DFT results

Q: What does DFT-r2SCAN give for an O atom (bonded to 2 In and 1 Ga; 2.99 Å from the defect) at an O vacancy holding one H (charge -1; as H on metal; the missing O was bonded to 2 In and 1 Ga; nearest metals Ga at 1.8 Å, In at 2.2 Å, In at 2.5 Å, Ga at 3.2 Å and In at 3.5 Å) in reduced-density amorphous InGaZnO$_{4}$ (ρ = 5.24 g cm⁻³) (remark: such values missed their lab check; a learned potential made the glass; metals trap two of the electrons, and in HSE06 such forms are almost never as stable as charge +1; includes a lasting rearrangement of the glass)?
A: The ¹⁷O quadrupolar coupling constant C_Q is 5.27 MHz and the EFG asymmetry parameter η is 0.72.

Q: What does PBEsol on HSE06 geometries give for a Mg-for-Si substitution (MgSi) in alpha-quartz SiO$_{2}$ (charge -1, spin 1/2, about C1 symmetry, nucleus: Si with 4 O at 1.60 to 1.65 Å, 1.65 Å from the atom with the most spin) (remark: HSE06, which gave the structure, may spread the hole too far; the isotropic part lacks core polarization)?
A: The ²⁹Si a$_{iso}$ is 24.3 MHz and the A$_{dip}$(²⁹Si) (A∥ = A$_{iso}$ + 2A_dip) is -0.83 MHz.